DFT results

Q: What does r2SCAN+rVV10 with HSE06 band edges give for a P6₃/mmc MoTe₂(0001)/Fm3̄m Rb₂S(111) stack?
A: The Ev(film) - Ev(substrate) is -0.496 eV and the Ec(film) - Ec(substrate) is -2.25 eV.

Task: estimate the r2SCAN+rVV10 with HSE06 band edges result for R3̄m Bi₄Se₃(0001) on Fm3̄m HfO₂(111) (remark: this method failed a lab check: a barrier's change between two metals on one substrate).
Answer: Schottky barrier to the conduction band 1.54 eV and Schottky barrier to the valence band 3.89 eV

Task: estimate the DFT-r2SCAN result for FeSbTe (space group P2₁/c).
Answer: maximum local moment m_max 1.51 Bohr magnetons, Js 0.00 T, magnitude of the spin polarization at the Fermi level 0.00 % and E(lowest non-FM order) − E(FM) -44 meV per magnetic atom

Q: What does r2SCAN+rVV10 give for P6₃/mmc InGaO₃(0001) on Immm Sr₂PdO₃(101)?
A: The interface separation energy is 0.982 J m⁻², the shortest interatomic distance across the interface is 1.87 angstrom and the interfacial dipole shift is 2.61 eV.

Q: What does r2SCAN+rVV10 with HSE06 band edges give for Fm-3m ThO2(110) on I4/mmm Ba2ZnN2(001), fit 3?
A: The Ev(film) - Ev(substrate) is -2.58 eV and the Ec(film) - Ec(substrate) is 2.26 eV.

Task: estimate the r2SCAN+rVV10 with HSE06 band edges result for Fm3̄m Cu(110) on R3̄c LaAlO₃(101̄4), coincidence cell 2 (remark: this method failed a lab check: a barrier's change between two metals on one substrate).
Answer: Schottky barrier to the conduction band 1.43 eV and Schottky barrier to the valence band 3.81 eV

Task: estimate the r2SCAN+rVV10 result for Pnma LaYO₃(001) on P6₃/mmc LaSeF(101̄0).
Answer: interface separation energy 1.09 J m⁻², shortest interatomic distance across the interface 2.25 angstrom and interfacial dipole shift -0.422 eV

Q: What does r2SCAN+rVV10 with HSE06 band edges give for the Al₂O₃(100) (β-gallia structure)/Cu₃Au(111) interface?
A: The Schottky barrier to the conduction band is 2.95 eV.